First-principles data

the aqueous cleavage of the Sn-O bond of SnF3-OSn(OH)3 (a cluster model of SnO2) by F⁻, 3 further explicit waters, etchant at 1 mol/L, an alternative to the lowest path found, a path on which the metal first binds the new group by LC-ωPBE-D3(BJ)/SMD//B3LYP-D4 (remark: this method missed its lab check; the metal has fewer neighbors than in many solids, so may react far more easily than its film; the metal may hold too few waters; ωB97M-V's barriers on metals are below measured ones; forms with a further bridge, which can be much lower, were left out) -> Gibbs energy barrier at 25 °C (largest rise from the reactants or any minimum reached first) 92.1 kJ/mol
zinc-blende InP (F-43m), Pt on the In site, charge +1, spin 1, about Cs symmetry, nucleus: Pt with 4 P at 2.32 to 2.36 Å, part of the defect and with the most spin by DD-PBE0 on HSE06 geometries (remark: the ground state is unsure) -> net spin on the atom (in its Voronoi cell) 0.549 electrons
gas-phase dissociative electron attachment e⁻ + MnCp(CO)(SMe2) → Mn(CO)(SMe2) + Cp⁻ by PBE0-D3(BJ)//ωB97X-D3(BJ) (remark: not checked against measurements) -> thermochemical threshold energy at 0 K 1.80 eV
baddeleyite (ZrO2), C on the O site complexed with C on the O site, charge 0, on the O site with 4 Zr at 2.15 to 2.27 Å and the O site with 3 Zr at 2.05 to 2.16 Å, atom: C with 1 C at 1.37 Å and 3 Zr at 2.19 to 2.42 Å, part of the defect by PBEsol ΔSCF on r2SCAN geometries (remark: such values missed their lab check; less sure, as charge may have moved towards the hole) -> core-level C 1s binding-energy shift (relative to interstitial C at charge +4) -8.39 eV